First-principles data

BaGaF$_{5}$ (C2/c, #15) by HSE06 => mean distance from Ba to its 7 nearest neighbours 2.624 Å
BaSrSi3 (Amm2) by r²SCAN => mean distance from Ba to its 7 nearest neighbours 3.394 Å